Calculated properties

crystal & symmetry & theory & energy of formation [eV per atom] \\
\hline
Be3 F10 Mg2 & Pmm2, orthorhombic & GGA-PBE & -3.30 \\
Ruddlesden-Popper SrLa$_2$Al$_2$O$_7$ & - & GGA-PBE & -3.19 \\